The (001) facet of Sn₃Au₃K (Pmmn) (d_slab = 9.3 Å) was studied in TM, where its D(E) averaged from about 0.2 eV below to about 0.2 eV above EF equals 0.428 states/eV per atom.

The (101) surface of BaSc4Al5 (P4/mmm) (13.6 Å film) was studied in r²SCAN+rVV10, where its WF equals 3.28 eV.

Within r2SCAN, the (112̄0) facet of InAuZr (P6₃/mmc) (d_slab = 7.2 Å) is found to have a WF of 4.28 eV.

Within PBEsol+SOC, a Ce substitutional on Sr in strontium dioxide (Cmcm) (on 1 of 12 sublattice sites) (remark: doubtful) is found to have a total spin moment per cell of 0.004 μB and a maximum atom-resolved spin moment of 0.001 μB.

Al₆In₃B₂C (C2/m) was studied in r2SCAN, where its atomic volume equals 17.6 Å³/atom.

Within rev-vdW-DF2, an Y substitutional on Hf in Ru₇Hf₄Ge₆ (Im3̄m) (on 1 of 8 sublattice sites) is found to have a D(E) averaged from about 0.4 eV below to about 0.4 eV above EF of 0.568 states/eV per atom.

Within LDA (VWN), ZnCuPt₂ (I4/mmm) is found to have a calculated Eg of 0.00 eV.

Within PBEsol+U, Cu₂BaO₂ (I4₁/amd) is found to have a calculated largest gap near EF of 1.673 eV and a calculated energy of the lowest unoccupied state relative to the highest occupied state of 1.673 eV.

Within PBEsol, a neutral vacant Ta site in TaZr₄N₄ (I4/m) (36-atom supercell) is found to have a D(E) averaged from about 0.4 eV below to about 0.4 eV above EF of 0.322 states/eV per atom.

SnHgAg₂S₂Se₂ (Fmm2) was studied in HISS, where its calculated largest gap near EF equals 1.095 eV and its calculated energy of the lowest unoccupied state relative to the highest occupied state equals 1.095 eV.

Within r2SCAN, Ni₂Ir₄W₅Mo (Cm) is found to have a mass density of 18.24 g cm⁻³, an average nearest-neighbour interatomic distance of 2.683 Å, an a of 26.70 Å, a unit-cell edge length b of 2.754 Å, a c-axis length of 4.785 Å and a β (conventional cell) of 100.3 degrees.

The (010) facet of SnRh₆Mg₅ (Cmmm) (d_slab = 19.7 Å) was studied in rev-vdW-DF2, where its WF equals 4.48 eV.

Within HSE06, PdRb₂F₂Cl₂ (Cmmm) is found to have a calculated largest gap near EF of 3.500 eV and a calculated energy of the lowest unoccupied state relative to the highest occupied state of 3.500 eV.

Within HISS, a neutral interstitial H atom in Ni₄Pd₃IrSi₈ (Cm) (32-atom supercell) is found to have a D(E) averaged from about 0.4 eV below to about 0.4 eV above EF of 0.204 states/eV per atom.

A neutral vacant Al site (10-fold site) in Al₈Fe₄La (I4/mmm) (supercell size: 26 atoms, reference: pure elements) was studied in PBEsol, where its formation enthalpy equals 2.71 eV.

Within r²SCAN+rVV10, Al₃Cu₂Ag₂ (R3m) is found to have a D(E) averaged from about 0.4 eV below to about 0.4 eV above EF of 0.258 states/eV per atom.